DFT results

[HSEsol] Li3Cs2At5(010) (space group C2/m), 4.8 Å thick film: theoretical band gap = 4.38 eV
[DFT-HSE06] MnCo3Ga2 (space group Cmmm), (010) surface, 5.9 Å film: theoretical band gap = 0.00 eV
[DFT-HSE06] Mo2BaO6 (space group C2/m): theoretical band gap = 2.70 eV
[DFT-HSE06] AlTaTi(10-10) (space group P6_3/mmc), 3.9 Å thick film: theoretical band gap = 0.00 eV
[DFT (LDA)] Ba4Zn2As2BiSb (space group Pm): theoretical band gap = 0.38 eV
[optB86b-vdW] W2S3Te (space group Cm), sheet, layer count 3: theoretical band gap = 0.00 eV
[HISS] WTi5Ge2Si2(010) (space group Cmmm), 4.4 Å thick film: theoretical band gap = 0.00 eV
[DFT-HSE06] BaIrGe (space group P213): theoretical band gap = 0.00 eV
[DFT-PBEsol] GaAu2BaSi (space group P4/nmm): theoretical band gap = 0.00 eV
[DFT-PBEsol] SnAlMn4C2(11-20) (space group P-6m2), 7.3 Å thick film (remark: not the ground state): theoretical band gap = 0.00 eV
[DFT (LDA)] AlMo, (100) film, thickness ≈ 8 Å, Pt substituted for the outermost Al: theoretical band gap = 0.00 eV
[HSEsol+SOC] NbPt3Al2 (space group P4/mmm), (110) surface, 8.0 Å film: theoretical band gap = 0.00 eV
[DFT-HSE06] FePtNi2 (space group I-4m2), (100) surface, 3.6 Å film: theoretical band gap = 0.00 eV
[DFT-HSE06] Ga2FeY8(110) (space group C2/m), 9.5 Å thick film: theoretical band gap = 0.00 eV
[DFT-HSE06] InSb3Te6 (space group Pm): theoretical band gap = 0.20 eV
[DFT-r2SCAN] CoCu2 (space group P2/m), (001) surface, 12.3 Å film: theoretical band gap = 0.00 eV
[DFT-HSE06] GaPtCa(11-20) (space group P-6m2), 8.6 Å thick film: theoretical band gap = 0.00 eV
[HISS] half-Heusler PtLuSb(110), 11.4 Å thick film: theoretical band gap = 0.18 eV
[HSEsol] IrNb8 (space group Fmmm): theoretical band gap = 0.00 eV
[DFT-HSE06] Sc2S2Se (space group Immm), (100) surface, 3.7 Å film: theoretical band gap = 2.43 eV
[TASK] SnTiHfS6 (space group Cm), sheet, layer count 3: theoretical band gap = 1.24 eV
[DFT-HSE06] Au4MnY(110) (space group P4/mmm), 5.0 Å thick film: theoretical band gap = 0.00 eV
[DFT-HSE06] In5AsSb4(100) (space group I-4), 15.2 Å thick film: theoretical band gap = 1.08 eV
[DFT-r2SCAN] Sc2Zn (space group Pnma), (100) surface, 12.3 Å film: theoretical band gap = 0.00 eV
[HSEsol] SrScCuTe3 (space group P21/m), (010) surface, 8.4 Å film: theoretical band gap = 2.04 eV
[HISS+SOC] Bi2In3SbTe9 (space group Cm): theoretical band gap = 0.26 eV
[DFT-HSE06] scandium dioxide(010) (space group C2/m), 10.1 Å thick film: theoretical band gap = 4.26 eV
[DFT-HSE06] CoRh2Cr (space group I4/mmm): theoretical band gap = 0.00 eV
[DFT-r2SCAN] LaY3Ag2 (space group P4/mmm), (110) surface, 5.1 Å film: theoretical band gap = 0.00 eV
[HISS] TcSrO3(100) (space group C2/m), 18.2 Å thick film: theoretical band gap = 2.08 eV
[HSE06+D3(BJ)] Ni3IrSe8 (space group P-3m1), sheet, 1 layer thick: theoretical band gap = 0.00 eV
[PBEsol+DMFT] FeSbSe (space group P2_1/c): theoretical band gap = 0.37 eV